Simulation summary

monoclinic hafnium dioxide, tantalum atom occupying a hafnium lattice site paired with an aluminum atom occupying a hafnium lattice site (TaHf–AlHf), charge -1, spin 1/2, about C1 symmetry, nucleus: Hf with 7 O at 2.05 to 2.29 Å, 3.24 Å from the atom with the most spin | r2SCAN on HSE06 geometries (remark: hardly checked against measurements for such a metal; the isotropic part lacks core polarization) | isotropic component of the ¹⁷⁷Hf hyperfine tensor -13.5 MHz | ¹⁷⁷Hf anisotropic hyperfine parameter b (A∥ = a + 2b) 0.98 MHz